Simulation summary

* SnSi4Ge5 [#44], neutral Si_Ge defect (site 2 of 5), 30 atoms per supercell: PBEsol average outward relaxation of the first-neighbor shell around the defect -0.039 Å, maximum host-atom displacement 0.040 Å
* PdNiGe [#38], (010)-oriented surface, 22.2 Å thick film: MACE-MPA-0 (machine-learned potential) surface energy γ 1.43 J m-2
* RhCo [#194]: PBEsol lowest ω_opt(Γ) (< 0 if imaginary) 96.72 cm-1
* AlNO4 [#82], (100)-oriented surface, 9.2 Å thick film: PBEsol (remark: doubtful: it includes the strain energy of another functional's geometry) surface energy γ -0.59 J m-2
* InAl2 [#164]: PBE calculated E_gap 0.00 eV
* K2CdSiSe4 [#82], (100)-oriented surface, 7.5 Å thick film: LDA calculated E_gap 1.41 eV
* gray antimony (Sb), neutral B_i defect, 32 atoms per supercell: PBEsol density of electronic states g(E) within roughly 0.4 eV on either side of the Fermi level 0.380 states/eV per atom
* orthorhombic InS, (001)-oriented surface, 3.9 Å thick film: r²SCAN+D4 conduction band minimum below the vacuum level 3.94 eV
* HfZrSi2 [#14]: r²SCAN+SOC calculated E_gap 0.00 eV
* alpha-Ca, (110)-oriented surface, 17.4 Å thick film: PBEsol work function φ 2.86 eV [measured: Ca (Fm-3m): work function = 2.9 eV (photoelectric, photocathode table)]
* cubic Mo4GaS8, (001)-oriented surface, 9.7 Å thick film: r²SCAN+D3(BJ)-ATM largest atomic spin magnetic moment 0.179 μ_B
* Ge2BiSb3Te8 [#8], two-dimensional (2D) nanosheet, 1L nanosheet: optB88-vdW (remark: doubtful: it includes the strain energy of another functional's geometry) formation energy -0.07 eV per atom
* YSeH [#187]: PET-MAD-S 1.6 (machine-learned potential) formation energy -1.65 eV per atom
* CoPtAl2 [P21]: MACE-MPA-0 (machine-learned potential) volume 13.5 A^3/atom
* Al2InGa3Sb6 [#157]: PET-OMAD-S (machine-learned potential) G_VRH 24.70 GPa, Young's modulus E in the Hill approximation 63.35 GPa, largest normal-mode wavenumber at the simulation cell's Brillouin-zone center 310.0 cm-1, alloy formation enthalpy from the P3m1 parent compounds InGaSb2 and AlGaSb2 -2.367 meV per atom, Poisson's ratio from the Hill-averaged bulk and shear moduli 0.283, Vickers hardness (empirical model) 3.729 GPa
* HfNbS4, neutral Nb_Hf defect in a sheet, with +1% equibiaxial in-plane strain applied to a 36-atom cell: PBEsol vertical distance between the top and bottom atoms 3.163 Å, average outward relaxation of the first-neighbor shell around the defect -0.019 Å, maximum host-atom displacement 0.222 Å
* Mn2InB2 [#65], (100)-oriented surface, 8.6 Å thick film: rev-vdW-DF2 (remark: doubtful: it includes the strain energy of another functional's geometry) surface energy γ 2.68 J m-2
* Fe2Cu4PtNi [#38]: revTPSS (remark: doubtful: it includes the strain energy of another functional's geometry) alloy formation enthalpy from the P-6m2 parent compounds Fe6PtNi and Cu6PtNi 29.61 meV per atom
* Si4C3Ge [Pmm2], neutral Ge-on-Si antisite (next to 2 C), 32-atom cell, from the pure elements: r2SCAN defect formation energy 0.45 eV
* SnGe [#194], (10-10)-oriented surface, 10.7 Å thick film: PBE (remark: doubtful) density of electronic states g(E) within roughly 0.2 eV on either side of the Fermi level 0.567 states/eV per atom
* Hf3TiO8 [#71], (001)-oriented surface, 10.0 Å thick film: LDA valence band maximum below the vacuum level 7.14 eV
* FeSi-type RuSi [P213], (001) surface, 4.7 Å film: PBEsol work function φ 4.70 eV
* Mo3CrN4 [#187], Cu_Cr defect, sublattice concentration 1/4: PBEsol energy of substitution 2.77 eV
* Ni3Sn4 [#12], (110)-oriented surface, 3.9 Å thick film: optB88-vdW density of electronic states g(E) within roughly 0.2 eV on either side of the Fermi level 0.787 states/eV per atom